1. wurtzite AlN (P63mc), vacancy of Al, in its lowest form at each charge: HSE06 (remark: not checked against measurements) formation enthalpy change ΔH_f of the defect (q = -3, E_F = E_VBM) at -1.5% hydrostatic volumetric strain 129 meV, formation enthalpy change ΔH_f of the defect (q = -3, E_F = E_VBM) at +1.5% hydrostatic volumetric strain -145 meV, formation energy at -2% (001) biaxial strain relative to the unstrained crystal, charge state -3, Fermi level at the valence band maximum 910 meV, formation energy at +2% (001) biaxial strain relative to the unstrained crystal, charge state -3, Fermi level at the valence band maximum -1072 meV, formation energy at -1% strain under [100] uniaxial stress relative to the unstrained crystal, charge state -3, energetically most favourable orientation, Fermi level at the valence band maximum 182 meV, formation energy at +1% strain under [100] uniaxial stress relative to the unstrained crystal, charge state -3, energetically most favourable orientation, Fermi level at the valence band maximum -194 meV
2. InGaZnO4 (P2/m), S incorporated on the O sublattice (S_O), Ga and Zn ordered in rows, charge +3, spin 1/2, on the O site with 3 In and 1 Zn at a mean 2.12 Å, about C1 symmetry, nucleus: Zn with 3 O at 1.85 to 1.99 Å and 1 S at 2.37 Å, 2.37 Å from the atom with the most spin: PBEsol on HSE06 geometries (remark: this charge is never the stable one; the isotropic part lacks core polarization) isotropic hyperfine coupling constant of ⁶⁷Zn 1.53 MHz, ⁶⁷Zn dipolar hyperfine coupling T (A∥ = a_iso + 2T) 3.42 MHz
3. Si-terminated C11b WSi2(101) with a flat, clean surface, cut with its top layer 0.98 Å above the next (Si) layer, primitive surface cell: r2SCAN top interlayer relaxation Δd_12 (negative = contraction) 16.2 %
4. YAl3N4 (Cm), interstitial B (B_i), ordered alloy: DD-RSH-CAM (remark: a charge may not be stable; a lower state may be missing; this method missed its lab check) E(-/2-) - E_VBM 4.17 eV, E_CBM - E(-/2-) 0.10 eV
5. (2×1) Si(100) with F on every dimer atom, one each, etch step (*Ge)2SiF2 + HF(g) → (*Ge)SiF3 + *GeH (HF breaking the Si-Ge back bond; once the site has reacted with 1 F2; Ge in place of two of the site's Si neighbours), A = 1.18 nm² per surface cell: HSE06-D3(BJ)//r2SCAN+rVV10 (remark: not checked against measurements) E_ads of the reactant prior to reaction (more negative = stronger binding) -0.25 eV, reaction energy relative to the separated reactants -0.91 eV
6. Hf0.5Zr0.5O2 in the tetragonal P42/nmc structure with B replacing 12.5% of the cations, charge-balanced by vacancies on 3.12% of the O sites, relaxed lattice parameters and positions (zero stress), one Hf14Zr14B4O62 SQS, no configurational averaging: r2SCAN+rVV10 (remark: the tetragonal cell is distorted, and is tetragonal only on average) volume per cation 32.56 Å^3
7. Rh_4 cluster on the clean TiC(100) surface, lowest-lying isomer found, unreacted with the support: PBEsol (remark: the same calculation in r2SCAN+rVV10 missed its lab check; rests on an intact structure that is metastable against reacting with the surface) average adatom–adatom binding energy per atom of the cluster, isolated-adatom reference (positive = attractive) 0.60 eV, single-atom removal energy, referenced to an isolated adatom on the surface 0.95 eV, energy per atom relative to the bulk metal 1.01 eV, binding energy per atom relative to free atoms (positive = bound) 5.67 eV, ΔE of fission into supported clusters of size 2 and 2 0.79 eV
8. Co on the Al site at the coincidence interface between RuAl(110) and Ti-terminated TiN(111), area per solute 1.64 nm², supercell with 13:21 surface cells, rotation angle 11.3°, in-plane strains in TiN of 1.7% and -1.2%: PBEsol (remark: the same calculation in r2SCAN missed its lab check; an idealized interface, with no sites tried inside the TiN; the conductor would break within itself first) effect of solute on work of separation, per solute atom, Rice-Wang (positive = cohesion-enhancing, negative = embrittling), RuAl-side fracture surface carrying the solute 0.39 eV